{"compound": "SrAg2SiS4", "space_group": "No. 23", "method": "Boltzmann equation in r²SCAN", "⟨Γ/ω⟩ (phonon BTE, r2SCAN, 300 K) [%]": 11.40}
{"compound": "Nb3N2", "space_group": "No. 71", "system": "temperature: 300", "method": "Boltzmann equation in r²SCAN", "⟨Γ/ω⟩ (phonon BTE, r2SCAN, 300 K) [%]": 0.35, "coherence fraction κ_C/(κ_P + κ_C) at 300 K from r2SCAN BTE calculations [%]": 0.37}
{"compound": "dilithium diselenide (Li2Se2)", "space_group": "No. 2", "method": "Boltzmann equation in r²SCAN", "⟨Γ/ω⟩ (phonon BTE, r2SCAN, 300 K) [%]": 5.12}
{"compound": "Cu2AlS3", "space_group": "No. 9", "method": "Boltzmann equation in r²SCAN", "⟨Γ/ω⟩ (phonon BTE, r2SCAN, 300 K) [%]": 2.15}
{"compound": "Li2ZnCl4", "space_group": "Pnma", "method": "Boltzmann equation in r²SCAN", "⟨Γ/ω⟩ (phonon BTE, r2SCAN, 300 K) [%]": 16.10}
{"compound": "CdI2-type GeI2", "space_group": "P-3m1", "method": "Boltzmann equation in r²SCAN+rVV10", "⟨Γ/ω⟩ (phonon BTE, r2SCAN, 300 K) [%]": 13.80}
{"compound": "MgHg3Se4", "space_group": "No. 121", "system": "temperature: 300", "method": "Boltzmann equation in r²SCAN+rVV10", "⟨Γ/ω⟩ (phonon BTE, r2SCAN, 300 K) [%]": 11.80}
{"compound": "K3SnTe3", "space_group": "P21/c", "method": "Boltzmann equation in r²SCAN+rVV10", "⟨Γ/ω⟩ (phonon BTE, r2SCAN, 300 K) [%]": 14.70}